* Tl3In2I5 [C2/m], neutral I interstitial, 30-atom cell, from the pure elements: r²SCAN+rVV10 defect formation energy 0.11 eV
* ZnAg2SiO4 [Pc, #7], vanadium dopant on a Si site, 1 of 4 replaced: r²SCAN computed widest gap near the Fermi level 1.043 eV, computed gap between filled and empty levels 0.000 eV